DFT results

According to HSE06 hybrid DFT, V_O defect in the interface region of a-La2O3 on a-SiO2 (0.3 Å into the amorphous SiO2 from interface 1, total charge +2, reaction: H in the O vacancy + H on a nearby anion → the vacancy + H2) (remark: one path at one site in one model; the H2 is bound to the site; a doubtful saddle; no saddle lies above both ends; the reactants have a lower arrangement; not checked against measurements) has a forward barrier of 1.86 eV.
At the HSE06 hybrid DFT level, a Ga dangling bond with two Sb and one O back-bond near the Al2O3/Ga-terminated GaSb(001) interface (0.2 Å into the GaSb from interface 1, the upper cation-terminated (001) face of GaSb against Al2O3, total charge 0, reaction: Ga• + HF → Ga-F + H) (remark: one path at one site in one model; the released atom ends up bonded, not free; an end point may not be fully relaxed; more than one step, with one saddle converged; the path dips below its start; the reactants have a lower arrangement; not checked against measurements) shows a forward barrier of 0.70 eV.
According to r2SCAN meta-GGA, vacant O site near the boundary between HfO2 and GaN(0001) (2.5 Å into the amorphous HfO2 from interface 1, the Ga face, (0001), of GaN against HfO2, total charge +1, reaction: H in the O vacancy → the vacancy + H on a nearby anion) (remark: one path at one site in one model; not checked against measurements) has a forward barrier of 2.37 eV.
According to r2SCAN meta-GGA, an O vacancy in the interface region of SiO2 on Si(001), model 3 (0.9 Å into the Si from interface 1, total charge 0, reaction: among the atoms of Si-Si + NH3, a step that breaks N-H and forms Si-H) (remark: one path at one site in one model; a more direct path may be much lower; not checked against measurements) has a forward barrier of 0.45 eV and a reverse barrier of 0.84 eV.